{"formula": "Co(111)", "sg": "Fm-3m, No. 225", "case": "film thickness 8.0 Å", "xc": "DFT (PBE)", "remark": "doubtful: it includes the strain energy of another functional's geometry", "surface energy γ [J/m^2]": 2.05, "measured": "Co (Fm-3m): mean surface energy = 1.95 J/m² (solid at melting point)"}
{"formula": "MgCd3S2Se2", "sg": "Cm", "case": "(010) surface, 4.2 Å film", "xc": "PET-MAD-S 1.6 (machine-learned potential)", "surface energy γ [J/m^2]": 0.38}
{"formula": "rutile ZnF2", "sg": "P42/mnm", "case": "(110) surface, 10.0 Å film", "xc": "MACE-MPA-0 (machine-learned potential)", "surface energy γ [J/m^2]": 0.41}
{"formula": "L12 AuCu3", "sg": "Pm-3m", "case": "(111) surface, 8.6 Å film", "xc": "MS2", "remark": "doubtful: it includes the strain energy of another functional's geometry", "surface energy γ [J/m^2]": 1.46}
{"formula": "beta-HgS(110)", "sg": "F-43m, No. 216", "case": "film thickness 8.3 Å", "xc": "vdW-DF-cx", "remark": "doubtful: it includes the strain energy of another functional's geometry", "surface energy γ [J/m^2]": 0.31}
{"formula": "SnCdSeTe", "sg": "R3m", "case": "(11-20) surface, 6.4 Å film", "xc": "PET-OMat-S (machine-learned potential)", "surface energy γ [J/m^2]": 0.11}
{"formula": "Mg3P2(11-20)", "sg": "P-3m1, No. 164", "case": "film thickness 12.4 Å", "xc": "vdW-DF-cx", "remark": "doubtful: it includes the strain energy of another functional's geometry", "surface energy γ [J/m^2]": 1.10}
{"formula": "GdYN2(110)", "sg": "P4/mmm, No. 123", "case": "film thickness 9.8 Å", "xc": "DFT-LDA", "remark": "doubtful: it includes the strain energy of another functional's geometry", "surface energy γ [J/m^2]": 1.18}